First-principles data

Compound, Symmetry, Case, Theory, Result
K2MgV2O7, P-42_1m, temperature: 300, DFT-HSE06, lattice thermal conductivity in its best direction at 300 K by the Boltzmann equation in HSE06 1.49 W/(m K); mean lattice thermal conductivity with one isotope of each element at 300 K by the Boltzmann equation in HSE06 1.19 W/(m K); share of the heat-carrying phonons' scattering that is by four-phonon collisions at 300 K by the Boltzmann equation in HSE06 28.6 %; free path beyond which half of the heat is carried at 300 K by the Boltzmann equation in HSE06 2.3 nm; lattice thermal conductivity along a at 300 K by the Boltzmann equation in HSE06 1.49 W/(m K); lattice thermal conductivity along b at 300 K by the Boltzmann equation in HSE06 1.49 W/(m K)
RhBi2, Fm-3m, -, r2SCAN+D3, shear modulus 24 GPa; Young's modulus 66 GPa
LiMgTiTaIr4, P4/mmm, temperature: 300, "Boltzmann equation in PET-MAD, on a structure that the potential relaxed and DFT didn't", share of the lattice thermal conductivity that is tunnelling between modes at 300 K by the Boltzmann equation in a learned potential 0.74 %; share of the heat-carrying phonons' scattering that is by four-phonon collisions at 300 K by the Boltzmann equation in a learned potential 8.6 %; free path beyond which half of the heat is carried at 300 K by the Boltzmann equation in a learned potential 51.5 nm; lattice thermal conductivity along a at 300 K by the Boltzmann equation in a learned potential 13.05 W/(m K); lattice thermal conductivity along b at 300 K by the Boltzmann equation in a learned potential 13.05 W/(m K); lattice thermal conductivity along c at 300 K by the Boltzmann equation in a learned potential 12.06 W/(m K)
CuB3S4, C2/m, (0 1 0)-oriented surface, DFT-r2SCAN, surface energy 0.72 J/m²
K8Ba4Y4Se11SI3Br, Pm, -, DFT-r2SCAN, density 3.96 g/cm³; cohesive energy 4.11 eV/atom
MgZnAsI, P-3m1, "temperature: 900, bands: hse06, carriers: electrons, doping: 19", perturbation theory (r2SCAN), "electronic permittivity, as AMSET was given it 7.1"
Rb6Mn2ZrO2F10, I4/mmm, -, PBEsol+U, static dielectric constant 16.5
Bi4CuSnIr7Se11, R3, "temperature: 600, bands: hse06, carriers: electrons, doping: 19", r2SCAN's bands fitted to HSE06's (with spin-orbit coupling), "band gap of the bands used, in HSE06 with spin-orbit coupling 0.88 eV"
Zn3Al, R-3m, -, DFT-r2SCAN, root-mean-square Fermi velocity 14.32 10⁵ m/s; plasma frequency along a 9.85 eV; plasma frequency along b 9.85 eV; plasma frequency along c 10.28 eV
ZrRuTe, F-43m, "gap: HSE06, wavelength: 365, period: 100, width: 30, height: 150", "r2SCAN with the gap of HSE06, with independent particles", film's refractive index n at 365 nm 4.60; film's extinction coefficient k at 365 nm 2.77
K2NaSbSeS3, Pnma, -, r2SCAN+rVV10, volume 28.9 Å³ per atom
strontium dioxide (SrO2), I4/mmm, temperature: 300, "PET-MAD, anharmonic (SCPH), on a structure that the potential relaxed and DFT didn't", "lowest static frequency in the superlattice at 300 K by SCPH in a learned potential 61 cm⁻¹; static frequency of the softest mode that doubles the cell at 300 K by SCPH in a learned potential 80 cm⁻¹; anharmonicity σ, with zero-point motion, at 300 K by SCPH in a learned potential 0.35; vibrational free energy at 300 K by SCPH in a learned potential 10.5 meV per atom; temperature from which it is stable by SCPH in a learned potential 0.0 K; anharmonicity σ, without zero-point motion, at 300 K by SCPH in a learned potential 0.38"